crystal; space group; case; method; remark; result
Cl/Si(111), coverage 11.7 Cl nm⁻², adsorbed on the clean 2×2 adatom/rest-atom reconstruction; -; removal of one surface atom as SiCl4(g), 1.53 nm² slab cell; r2SCAN+rVV10; "not checked against measurements; a rebuilt layer, which a real surface needn't reach; an upper bound"; minimum removal energy over the sites sampled, any ligands coming from the surface 0.38 eV
β-Ga2O3; C2/m; Hg on Ga's site, charge 0, spin 1/2, on the Ga site with 6 O at a mean 2.00 Å, about C1 symmetry, nucleus: Hg with 6 O at 2.10 to 2.40 Å, part of the defect and with the most spin; r2SCAN on HSE06 geometries; -; site spin magnetisation (Voronoi-cell integration) 0.253 electrons
Ir(100): SiHOC(CF3)(CHC(CF3)(O))* -> SiOC(CF3)(CHC(CF3)(O))* + H*; -; -; r2SCAN+rVV10//rev-vdW-DF2; "the same calculation in rev-vdW-DF2 missed its lab check; the barrier may be far too high, as the top wasn't joined to the reactant; no saddle, as the path falls straight to the products"; E_max(proposed path) − E(adsorbed reactant) 0.81 eV
WOF4(g) + CH3CH(CH3)OH(g) → WO(CH3CH(CH3)O)F3(g) + HF(g); -; -; PW6B95-D3(BJ)//ωB97X-D3(BJ); the same calculation in ωB97M-V missed its lab check on transition metals' reaction enthalpies; Δ_rH(298 K) -7.8 kJ mol⁻¹
Si–N hydrolysis at SiF2-NH in cyclic SiF2NH(SiH2NH) (silicon nitride cluster model, aq, H3PO4-assisted); -; 3 extra explicit H2O, [etchant] = 1 M, associative pathway; LC-ωPBE-D3(BJ)/SMD//B3LYP-D4; "this method missed its lab check; in ωB97M-V/SMD it lies below a neighboring minimum, so is no barrier from that side"; Gibbs free energy of the fourth transition state (H transfer) relative to the separated reactants at 25 °C -41.7 kJ mol⁻¹
NO on fluorinated anatase TiO2(101), 5.2 terminal + 5.2 bridging F per nm²; -; molecular adsorption, coverage 0.86 nm⁻²; rev-vdW-DF2//r2SCAN+rVV10; "not checked against measurements; the gap nearly closes, so it's sensitive to the cell and method"; E_ads (negative for stable adsorption) -0.47 eV
α-cristobalite SiO2(101) surface with 4.9 single silanol groups/nm²; -; "reaction O-Sn(NMe2)3* + H2S → O-Sn(NMe2)2(SH)* + HNMe2 (co-reactant's ligand exchange; following O-H* + Sn(NMe2)4 → O-Sn(NMe2)3* + HNMe2; the grafted Sn is bonded to one O of the surface), A_cell = 1.63 nm²"; r2SCAN+rVV10; this method missed its lab check on barriers; "forward barrier relative to an intermediate 0.24 eV; energy of the transition state with respect to the infinitely separated reactants -0.43 eV; activation barrier for the reverse reaction, starting from the adsorbed products 0.42 eV; overall activation energy (maximum energy increase from any state to any later state, including desorption) 0.24 eV"
clean (110) surface of molybdenum; -; band of the C-C stretch of CH3 bonded to C (2 modes per cell) at the reacting site after the step ZnEt2 → ZnEt* + Et*, 1.1 nm² per periodic cell; r2SCAN+rVV10; "such values missed their lab check in r2SCAN+rVV10; the product may have lower forms"; "harmonic frequency ω of the band's lowest-frequency mode 970 cm-1; max. harmonic freq. in the band 1003 cm-1"